Computed values

hexagonal dilithium peroxide [P-62m, hexagonal] by DFT (r2SCAN) => total magnetic moment per atom 0.00 μB per atom
tetragonal Cu$_2$GaAlS$_4$ [I-4, tetragonal] by hybrid DFT (HSE06) => calculated direct band gap 2.61 eV, calculated E$_{gap}$ with SO coupling 2.61 eV